Calculated properties

Tb2NiSi3 (P6/mmm) / DFT (r2SCAN) / formation energy -0.91 eV per atom
ZrTiN2 (P4/mmm) / DFT (r2SCAN) / magnetic moment 0.00 μB per atom